First-principles data

[optB88-vdW//rev-vdW-DF2] reaction CuO(hfac)* → Cu(hfac)* + O* on Cu(111), hfac: hexafluoroacetylacetonate (remark: the same calculation in rev-vdW-DF2 missed its lab check): reaction barrier measured from the adsorbed reactant = 0.43 eV
[RPBE//rev-vdW-DF2] reaction N2* → 2 N* on Si/Ti-terminated C54-TiSi2(131) (axes a < b < c): reaction barrier measured from the adsorbed reactant = 0.86 eV, energy of the activated complex relative to the reactant in the gas phase = 0.72 eV
[optB88-vdW//rev-vdW-DF2] reaction Cu(hfac)(vtms)* → Cu(CF3C(O)CC(CF3)O)(vtms)* + H* on Al-terminated θ-CuAl2(001), hfac: hexafluoroacetylacetonate, vtms: vinyltrimethylsilane, SiC5H12 (remark: the same calculation in rev-vdW-DF2 missed its lab check; it probably has a faster way to split): reaction barrier measured from the adsorbed reactant = 1.69 eV, energy of the activated complex relative to the reactant in the gas phase = -2.00 eV
[RPBE//rev-vdW-DF2] the reaction SiH2Cl* → SiH2* + Cl* on Si-terminated tetragonal WSi2(112): reaction barrier measured from the adsorbed reactant = 0.64 eV
[rev-vdW-DF2] the reaction CH2NCH* → CHNCH* + H* on Al/Co-terminated CoAl(110) (remark: this method missed its lab check): reaction barrier measured from the adsorbed reactant = 0.90 eV
[rev-vdW-DF2] loss of one Cl atom from adsorbed BCl2 to the Mo(110) surface, leaving BCl* and Cl* (remark: this method missed its lab check): reaction barrier measured from the adsorbed reactant = 0.06 eV
[rev-vdW-DF2] dissociation of adsorbed Mo(CO)5 into adsorbed Mo(CO)4 and CO on the Si-terminated (112) surface of tetragonal MoSi2 (remark: this method missed its lab check): reaction barrier measured from the adsorbed reactant = 0.38 eV
[RPBE//rev-vdW-DF2] CH3NH_ads → CH3_ads + NH_ads step on the Ru/Si-terminated surface of CsCl-type RuSi(110): reaction barrier measured from the adsorbed reactant = 1.93 eV
[rev-vdW-DF2] reaction SiCl3CH3(a) → SiCl2CH3(a) + Cl(a) on RhSi(011) in the MnP structure with Si termination (axes b < a < c) (remark: this method missed its lab check): reaction barrier measured from the adsorbed reactant = 1.07 eV, energy of the activated complex relative to the reactant in the gas phase = 0.59 eV
[optB88-vdW//rev-vdW-DF2] reaction cyclo[C(CH2CH3)CH2CHCHCHCH]* → PhEt* + H* on Ru(10-11), PhEt: ethylbenzene (remark: the same calculation in rev-vdW-DF2 missed its lab check): reaction barrier measured from the adsorbed reactant = 0.34 eV
[rev-vdW-DF2] decomposition of adsorbed MoO(NH3)Cl to adsorbed MoOCl and NH3 over the Mo/N-terminated (001) surface of β-Mo2N (remark: this method missed its lab check): reaction barrier measured from the adsorbed reactant = 0.60 eV
[optB88-vdW//rev-vdW-DF2] bond scission of adsorbed Al(C2H5)3I that gives Al(C2H5)2I* and C2H5* on the Al-terminated (110) surface of Al3Ti (remark: the same calculation in rev-vdW-DF2 missed its lab check; the saddle is mainly another motion than the bond's breaking): reaction barrier measured from the adsorbed reactant = 0.33 eV
[r²SCAN+rVV10//rev-vdW-DF2] the reaction SiCl4* → SiCl3* + Cl* on Si-terminated PtSi(011) (axes b < a < c) precovered with 15.8 Si per nm², 1.58 nm² cell (remark: the same calculation in rev-vdW-DF2 missed its lab check on clean surfaces' barriers; the search may have missed a lower arrangement of the layer): reaction barrier measured from the adsorbed reactant = 0.73 eV, energy of the activated complex relative to the reactant in the gas phase = 0.28 eV, transition-state destabilisation relative to the clean surface, both energies referenced to the gas (positive = less stable) = 0.16 eV
[optB88-vdW//rev-vdW-DF2] reaction ScCl* → Sc* + Cl* on Sc/Si-terminated ScSi(010) (axes c < a < b) (remark: the same calculation in rev-vdW-DF2 missed its lab check; the program warned about an electronic state): reaction barrier measured from the adsorbed reactant = 0.74 eV
[r²SCAN+rVV10//rev-vdW-DF2] the reaction CH2CH* → CH2C* + H* on Co/Si-terminated CoSi2(110) (remark: the same calculation in rev-vdW-DF2 missed its lab check): reaction barrier measured from the adsorbed reactant = 1.31 eV
[r²SCAN+rVV10//rev-vdW-DF2] the reaction CH3NHCH2C* → CH3NHCHC* + H* on Ni(111) (remark: the same calculation in rev-vdW-DF2 missed its lab check): reaction barrier measured from the adsorbed reactant = 0.52 eV